According to r2SCAN ΔSCF on r2SCAN+rVV10 geometries, a C atom (in C8H14HfNO; bonded to H, 2 C and Hf; one of 5 alike) of the adsorbed product of the step O-Hf(C5H5)(NMe2)2* + MeOH → O-Hf(C5H5)(NMe2)(OMe)* + HNMe2 (earlier: HfCp(NMe2)3 binds at O-H and loses NMe2 as HNMe2) on SiO<sub>2</sub>(101) (α-cristobalite, single SiOH: 4.9 nm⁻²) (at a coverage of 0.61/nm²) (remark: its lab check passed, but had no case like this; the product may have lower forms) has a BE(C 1s) relative to E<sub>vac</sub> of the surface prior to adsorption (single-line experimental calibration) of 290.24 eV.